Task: estimate the r²SCAN+rVV10 result for Bi2CeS6Tl3 [C2/m, no. 12].
Answer: minimum Bi–S interatomic distance 2.83 angstrom, minimum Ce–S interatomic distance 2.85 angstrom and minimum Tl–S interatomic distance 3.19 angstrom

Q: What does r2SCAN give for CuH [P6_3mc, no. 186]?
A: The minimum Cu–H interatomic distance is 1.72 angstrom.

Task: estimate the r²SCAN+rVV10 result for Hf5P2Te4 [R-3m, no. 166].
Answer: minimum Hf–P interatomic distance 2.56 angstrom and minimum Hf–Te interatomic distance 2.87 angstrom

Task: estimate the r2SCAN result for Bi3O14Sr2V3 [P-1, no. 2].
Answer: minimum V–O interatomic distance 1.66 angstrom, minimum Bi–O interatomic distance 2.13 angstrom and minimum Sr–O interatomic distance 2.50 angstrom

Q: What does r2SCAN give for Al2Co3Mo [P4/mmm, no. 123]?
A: The minimum Co–Al interatomic distance is 2.44 angstrom and the minimum Mo–Co interatomic distance is 2.61 angstrom.

Task: estimate the r2SCAN result for FeMn3Nb2 [P6_3/mmc, no. 194].
Answer: nearest-neighbour Mn–Mn distance 2.41 angstrom, minimum Mn–Fe interatomic distance 2.46 angstrom and minimum Nb–Mn interatomic distance 2.86 angstrom

Q: What does r2SCAN give for NbTiZr [C2/m, no. 12]?
A: The minimum Ti–Nb interatomic distance is 2.76 angstrom and the minimum Zr–Nb interatomic distance is 3.00 angstrom.

Q: What does r2SCAN give for InNb4S8 [F-43m, no. 216]?
A: The minimum Nb–S interatomic distance is 2.42 angstrom and the minimum In–S interatomic distance is 2.45 angstrom.

Task: estimate the r²SCAN+rVV10 result for ordered Cs3AuI1.5Br0.5 [C2/m, no. 12].
Answer: minimum Cs–Au interatomic distance 3.62 angstrom, minimum Cs–Br interatomic distance 3.62 angstrom and minimum Cs–I interatomic distance 3.80 angstrom

Task: estimate the r²SCAN+U result for Al2Ca2FeHO13Si3 [P2_1/m, no. 11].
Answer: minimum H–O interatomic distance 0.97 angstrom, minimum Si–O interatomic distance 1.57 angstrom, minimum Al–O interatomic distance 1.84 angstrom, minimum Fe–O interatomic distance 1.90 angstrom and minimum Ca–O interatomic distance 2.23 angstrom

Task: estimate the r2SCAN result for Pd4ScSn3Sr2 [P-4m2, no. 115].
Answer: minimum Pd–Sn interatomic distance 2.66 angstrom, minimum Sc–Pd interatomic distance 2.75 angstrom and minimum Sr–Sn interatomic distance 3.47 angstrom

Q: What does r²SCAN+U give for MnO12Sc6 [R-3, no. 148]?
A: The minimum Mn–O interatomic distance is 1.91 angstrom and the minimum Sc–O interatomic distance is 2.08 angstrom.

Task: estimate the r2SCAN result for Ti2Ni9Pt [P4/mmm].
Answer: minimum Ti–Ni interatomic distance 2.50 angstrom, nearest-neighbour Ni–Ni distance 2.52 angstrom and minimum Ni–Pt interatomic distance 2.53 angstrom

Q: What does r2SCAN give for Nb9Te8 [P1, no. 1]?
A: The nearest-neighbour Nb–Nb distance is 2.66 angstrom and the minimum Nb–Te interatomic distance is 2.76 angstrom.

Task: estimate the r²SCAN+U result for Ce2I6K [P-31m, no. 162].
Answer: minimum Ce–I interatomic distance 3.23 angstrom and minimum K–I interatomic distance 3.55 angstrom

Q: What does r2SCAN give for Ba3CuZn3 [C2/m, no. 12]?
A: The minimum Cu–Zn interatomic distance is 2.53 angstrom, the nearest-neighbour Zn–Zn distance is 2.84 angstrom and the minimum Ba–Zn interatomic distance is 3.24 angstrom.

Task: estimate the r2SCAN result for Ge3La2MgPd4 [P-4m2, no. 115].
Answer: minimum Pd–Ge interatomic distance 2.48 angstrom, minimum Mg–Pd interatomic distance 2.59 angstrom and minimum La–Ge interatomic distance 3.30 angstrom

Q: What does r2SCAN give for Na6P4Pb3S16 [R3m, no. 160]?
A: The minimum P–S interatomic distance is 2.04 angstrom, the minimum Na–S interatomic distance is 2.81 angstrom and the minimum Pb–S interatomic distance is 2.83 angstrom.

Task: estimate the r2SCAN result for BiF8NaPd2 [I422, no. 97].
Answer: minimum Pd–F interatomic distance 1.99 angstrom, minimum Bi–F interatomic distance 2.37 angstrom and minimum Na–F interatomic distance 2.42 angstrom

Task: estimate the r2SCAN result for Al2Ir2Mg [P4/mbm, no. 127].
Answer: minimum Ir–Al interatomic distance 2.54 angstrom and minimum Mg–Ir interatomic distance 2.74 angstrom

Q: What does r2SCAN give for As2IrSi3 [P1, no. 1]?
A: The nearest-neighbour Si–Si distance is 2.33 angstrom, the minimum Ir–Si interatomic distance is 2.34 angstrom and the minimum Si–As interatomic distance is 2.35 angstrom.

Q: What does r²SCAN+rVV10 give for HgO2Rb6 [P-31m, no. 162]?
A: The minimum Rb–O interatomic distance is 2.73 angstrom and the minimum Rb–Hg interatomic distance is 3.77 angstrom.

Q: What does r2SCAN give for Al3PdY10 [P6_3/mmc, no. 194]?
A: The minimum Y–Pd interatomic distance is 2.82 angstrom and the minimum Y–Al interatomic distance is 3.09 angstrom.

Q: What does r2SCAN give for Al2Pd3Pt4 [C2/m, no. 12]?
A: The minimum Pd–Al interatomic distance is 2.68 angstrom, the minimum Pd–Pt interatomic distance is 2.70 angstrom and the minimum Pt–Al interatomic distance is 2.70 angstrom.

Task: estimate the r2SCAN result for SnZr8 [I4/mmm, no. 139].
Answer: minimum Zr–Sn interatomic distance 3.14 angstrom and nearest-neighbour Zr–Zr distance 3.15 angstrom

Task: estimate the r2SCAN result for Rh9Ir2Cu [P4/mmm].
Answer: minimum Rh–Ir interatomic distance 2.65 angstrom, minimum Rh–Cu interatomic distance 2.67 angstrom and nearest-neighbour Rh–Rh distance 2.67 angstrom

Task: estimate the r²SCAN+U result for BiCrO3 [R3m, no. 160].
Answer: minimum Cr–O interatomic distance 1.95 angstrom and minimum Bi–O interatomic distance 2.23 angstrom

Task: estimate the r2SCAN result for La2Pd2SnP [P-6m2].
Answer: minimum Pd–P interatomic distance 2.56 angstrom, minimum Pd–Sn interatomic distance 2.56 angstrom and minimum La–Pd interatomic distance 3.20 angstrom

Task: estimate the r2SCAN result for MnPt3Si4Sr2 [P-4m2, no. 115].
Answer: minimum Pt–Si interatomic distance 2.45 angstrom, minimum Mn–Si interatomic distance 2.51 angstrom and minimum Sr–Si interatomic distance 3.26 angstrom

Q: What does r²SCAN+rVV10 give for Br2IrTh2 [R-3m, no. 166]?
A: The minimum Th–Ir interatomic distance is 2.85 angstrom and the minimum Th–Br interatomic distance is 3.15 angstrom.

Q: What does r²SCAN+rVV10 give for Cl6HNp [P-1, no. 2]?
A: The minimum H–Cl interatomic distance is 1.56 angstrom and the minimum Np–Cl interatomic distance is 2.46 angstrom.

Q: What does r2SCAN give for NbTi5Zn4 [P4/mmm, no. 123]?
A: The minimum Ti–Zn interatomic distance is 2.72 angstrom and the minimum Ti–Nb interatomic distance is 2.79 angstrom.